polar orthorhombic (Pca21) ZrO₂ with Si on 3.12% of the cation sites and Ti on 3.12% of the cation sites (stress-free, one quasi-random Zr30SiTiO64 cell, single domain, axis 1 the long one and 3 along the polarization as counted from fluorite) was studied in HSE06 hybrid DFT (remark: not checked against measurements; the polar phase is strongly distorted), where its stiffness coefficient C11 equals 259 GPa, its stiffness coefficient C22 equals 409 GPa, its stiffness coefficient C33 equals 408 GPa, its stiffness coefficient C23 equals 144 GPa, its stiffness coefficient C13 equals 89 GPa and its stiffness coefficient C12 equals 111 GPa. Within r2SCAN+rVV10, polar orthorhombic (Pca21) HfO2 with La on 6.25% of the cation sites and H on 3.12% of the anion sites (stress-free, one quasi-random Hf30La2O62H2 cell, single domain, axis 1 the long one and 3 along the polarization as counted from fluorite) (remark: not checked against measurements) is found to have a stiffness coefficient C11 of 373 GPa, a stiffness coefficient C22 of 385 GPa, a stiffness coefficient C33 of 377 GPa, a stiffness coefficient C23 of 130 GPa, a stiffness coefficient C13 of 111 GPa and a stiffness coefficient C12 of 147 GPa. Within r2SCAN+rVV10, wurtzite ZnO with Be on 8.33% of the cation sites ((0001) film at +3% biaxial strain, one quasi-random Zn44Be4O48 cell, single domain) (remark: not checked against measurements) is found to have a stiffness coefficient C11 of 207 GPa, a stiffness coefficient C12 of 115 GPa, a stiffness coefficient C13 of 108 GPa, a stiffness coefficient C33 of 174 GPa and a stiffness coefficient C44 of 48 GPa. Within HSE06 hybrid DFT, w-ZnO:Co with Co at 4.17% of cation sites (stress-free, one quasi-random Zn46Co2O48 cell, single domain) (remark: not checked against measurements) is found to have a stiffness coefficient C11 of 213 GPa, a stiffness coefficient C12 of 121 GPa, a stiffness coefficient C13 of 105 GPa, a stiffness coefficient C33 of 218 GPa and a stiffness coefficient C44 of 43 GPa. polar orthorhombic (Pca21) HfO₂ with Y on 9.38% of the cation sites and V on 9.38% of the cation sites (stress-free, one quasi-random Hf26Y3V3O64 cell, single domain, axis 1 the long one and 3 along the polarization as counted from fluorite) was studied in HSE06 hybrid DFT (remark: not checked against measurements; the polar phase is strongly distorted), where its stiffness coefficient C11 equals 179 GPa, its stiffness coefficient C22 equals 334 GPa, its stiffness coefficient C33 equals 345 GPa, its stiffness coefficient C23 equals 114 GPa, its stiffness coefficient C13 equals 39 GPa and its stiffness coefficient C12 equals 68 GPa. Al₀.₆₇Sc₀.₃₃N:As (wurtzite, 8.33% of anion sites substituted) (stress-free, one quasi-random Al32Sc16N44As4 cell, single domain) was studied in DFT-LDA (remark: not checked against measurements), where its stiffness coefficient C11 equals 281 GPa, its stiffness coefficient C12 equals 145 GPa, its stiffness coefficient C13 equals 117 GPa, its stiffness coefficient C33 equals 236 GPa and its stiffness coefficient C44 equals 82 GPa. polar orthorhombic (Pca21) Hf₀.₅Zr₀.₅O₂ with Ba on 6.25% of the cation sites and Nb on 12.5% of the cation sites (stress-free, one quasi-random Hf13Zr13Nb4Ba2O64 cell, single domain, axis 1 the long one and 3 along the polarization as counted from fluorite) was studied in DFT (PBEsol) (remark: not checked against measurements), where its stiffness coefficient C11 equals 304 GPa, its stiffness coefficient C22 equals 324 GPa, its stiffness coefficient C33 equals 313 GPa, its stiffness coefficient C23 equals 109 GPa, its stiffness coefficient C13 equals 91 GPa and its stiffness coefficient C12 equals 120 GPa. polar orthorhombic (Pca21) Hf0.75Zr0.25O2 with Mg on 3.12% of the cation sites and compensating vacancies on 1.56% of the O sites (stress-free, one quasi-random Hf23Zr8MgO63 cell, single domain, axis 1 the long one and 3 along the polarization as counted from fluorite) was studied in HSE06 hybrid DFT (remark: not checked against measurements), where its stiffness coefficient C11 equals 355 GPa, its stiffness coefficient C22 equals 403 GPa, its stiffness coefficient C33 equals 404 GPa, its stiffness coefficient C23 equals 129 GPa, its stiffness coefficient C13 equals 101 GPa and its stiffness coefficient C12 equals 134 GPa. Within DFT-LDA, polar orthorhombic (Pca21) Hf0.75Zr0.25O2 with Gd on 12.5% of the cation sites and compensating vacancies on 3.12% of the O sites (stress-free, one quasi-random Hf21Zr7Gd4O62 cell, single domain, axis 1 the long one and 3 along the polarization as counted from fluorite) (remark: not checked against measurements) is found to have a stiffness coefficient C11 of 359 GPa, a stiffness coefficient C22 of 387 GPa, a stiffness coefficient C33 of 388 GPa, a stiffness coefficient C23 of 141 GPa, a stiffness coefficient C13 of 134 GPa and a stiffness coefficient C12 of 159 GPa. polar orthorhombic (Pca21) Hf₀.₅Zr₀.₅O₂ with Zn on 6.25% of the cation sites and W on 6.25% of the cation sites (stress-free, one quasi-random Hf14Zr14Zn2W2O64 cell, single domain, axis 1 the long one and 3 along the polarization as counted from fluorite) was studied in r2SCAN meta-GGA (remark: not checked against measurements), where its stiffness coefficient C11 equals 302 GPa, its stiffness coefficient C22 equals 371 GPa, its stiffness coefficient C33 equals 370 GPa, its stiffness coefficient C23 equals 122 GPa, its stiffness coefficient C13 equals 86 GPa and its stiffness coefficient C12 equals 115 GPa.